Calculated properties

crystal, symmetry, case, theory, result
tetragonal Eu2STe, P4/mmm, under uniaxial strain of +1% in the [100] direction, hybrid DFT (HSE06), max. atomic spin moment m_s 6.709 Bohr magnetons
rhombohedral lutetium oxyfluoride, R-3m, -, DFT (PBEsol), electron effective mass 0.40 m0
hexagonal V2AlN, P6_3/mmc, -, r2SCAN+rVV10, DOS within ~0.2 eV of E_F 0.623 states/eV per atom
tetragonal Ti2MnPt2CuMg2, P-4m2, -, DFT (PBEsol), bulk modulus K 157 GPa